Ti_4 cluster adsorbed on bare tetragonal W2N(001) adopting the β-Mo2N structure, most stable configuration found, no reaction with the surface by RPBE (remark: the same calculation in r2SCAN+rVV10 missed its lab check; the intact adatom is only metastable; rests on an intact structure that is metastable against reacting with the surface; the surface is metastable, as it has a lower form) => binding energy per atom against isolated adatoms (positive if bound) 0.48 eV, energy to detach one atom as an isolated adatom 1.31 eV
β-trisilicon tetranitride (space group P63/m), antisite Si on the N sublattice paired with B incorporated on the Si sublattice (Si_N–B_Si), charge +1, spin 1/2, on the N site with 3 Si at a mean 1.73 Å, about C1 symmetry, nucleus: Si with 3 N at 1.70 to 1.73 Å and 1 Si at 2.21 Å, 2.21 Å from the atom with the most spin by DD-PBE0 on HSE06 geometries => net spin on the atom (in its Voronoi cell) 0.026 electrons
hafnium(IV) silicate (space group I41/amd), Ru interstitial (Ru_i), at the global minimum of its migration energy profile by r2SCAN (remark: the supercell may bias an open shell's anisotropy; not checked against measurements) => lowest principal value of the elastic dipole (positive if it expands the crystal) (charge +2, Fermi level at the valence band top) 9.0 eV, middle principal value of the elastic dipole (positive if it expands the crystal) (charge +2, Fermi level at the valence band top) 10.7 eV, highest principal value of the elastic dipole (positive if it expands the crystal) (charge +2, Fermi level at the valence band top) 21.5 eV
substitutional N on an O site with added F near the amorphous Al2O3/amorphous InGaZnO4 interface, 2.5 angstroms inside the InGaZnO4 (amorphous) from interface 1 by r2SCAN (remark: one site in one model; a metastable level in HSE06; the glass itself may hold the carrier; the same calculation in HSE06 missed its lab check) => transition level above valence band of amorphous InGaZnO4 (0/-1) 0.47 eV
reaction AlH2(EtCp)* → AlH(EtCp)* + H* on Al-terminated Ni2Al3(10-11) by RPBE//rev-vdW-DF2 (remark: this method puts whole depositions too far uphill; an adsorbate's ring lies on the surface, and has nearly left its metal) => reaction energy (each species adsorbed separately) -0.77 eV
reaction SiHCl3* → SiHCl2* + Cl* on Ni-terminated δ-Ni2Si(100) (axes b < a < c) precovered with 5.7 Cl per nm², slab cell with a surface area of 1.05 nm² by r²SCAN+rVV10//rev-vdW-DF2 (remark: the same calculation in rev-vdW-DF2 missed its lab check on clean surfaces' barriers; the barrier may be too high, as the path starts above the reactants' lowest state) => activation barrier from the adsorbed reactant 0.90 eV, energy of the transition state relative to the gas-phase reactant -0.28 eV, energy of the transition state less that on the clean surface, both relative to the gas 1.25 eV
monoclinic zirconium(IV) oxide, Rh incorporated on the Zr sublattice (Rh_Zr), charge -3, atom: Rh with 4 O at 1.99 to 2.09 Å and 1 Zr at 2.72 Å, part of the defect by r2SCAN => Bader charge of Rh (ground state) 0.64 e
beta-gallium sesquioxide, Cd incorporated on the Ga sublattice (Cd_Ga), charge +1, spin 1, on the Ga site with 6 O at a mean 2.00 Å, about Cs symmetry, nucleus: Cd with 6 O at 2.06 to 2.20 Å, part of the defect, 2.17 Å from the atom with the most spin by r²SCAN on HSE06 geometries (remark: the isotropic part lacks core polarization) => isotropic ¹¹¹Cd hyperfine coupling a 350 MHz, axial ¹¹¹Cd hyperfine coupling b (A∥ = a + 2b) 8.96 MHz
free-standing (101) slab of polar orthorhombic (Pca21) Hf0.5Zr0.5O2 with 8 cation layers, P_s along c, interleaved Hf and Zr atomic layers, double-sided HF adsorption, 1 per side per 37 Å² cell by one-shot HSE06 on r²SCAN+rVV10 orbitals and geometries (remark: not checked against measurements) => energy of the crystal that it was cut from relative to the bulk monoclinic (P21/c) phase 66.1 meV per cation
MoSi2 (space group I4/mmm), V migration by the interstitial mechanism by r2SCAN => magnetic moment of V (in the lowest state) 0 μB, relaxation volume (in the lowest state) 22.7 Å³, shortest V-Si distance (in the lowest state) 2.29 Å, shortest V-Mo distance (in the lowest state) 2.40 Å
an extra Be atom in amorphous Ni55W45, relaxed from the largest voids, mean over sites by PBEsol on r²SCAN geometries (remark: the same calculation in r2SCAN missed its lab check; a learned potential made the glass; single hops understate the barrier to diffusion) => barrier of the easiest single hop 1.27 eV
a 2-atom Ag cluster on monolayer MoSe2, lowest flat-lying form by r²SCAN+rVV10 => shortest Ag-Ag distance within the cluster 2.59 Å, shortest distance to a surface Se atom 2.78 Å, net Bader charge on the cluster 0.20 e, net Hirshfeld spin moment on the cluster 0.0 μB, adhesion energy against the free cluster frozen in this shape (positive if bound) 0.97 eV